{"formula": "intermetallic SrAgAu", "sg": "C2/m", "xc": "DFT-r2SCAN", "C46 [GPa]": 2.6}
{"formula": "intermetallic Fe7Co2", "sg": "P-3m1", "xc": "DFT-r2SCAN", "DOS at EF [per eV per atom]": 0.33}
{"formula": "intermetallic TiNbZn", "sg": "Fmm2", "xc": "DFT-r2SCAN", "orbital-resolved DOS at EF for Ti 3d (eV⁻¹ per Ti atom)": 0.65, "orbital-resolved DOS at EF for Nb 4d (eV⁻¹ per Nb atom)": 0.61, "orbital-resolved DOS at EF for Zn 3d (eV⁻¹ per Zn atom)": 0.010}
{"formula": "K2ErBiSe4 (potassium erbium bismuth selenide)", "sg": "P2/m", "xc": "r2SCAN+rVV10 shifted to the HSE06 gap", "index of refraction at 589 nm almost perpendicular to the ab-plane": 2.63, "refractive index for 589 nm light polarised at an angle of 5° to the a-axis": 2.98, "real part of the refractive index for E ∥ b at 589 nm": 2.98}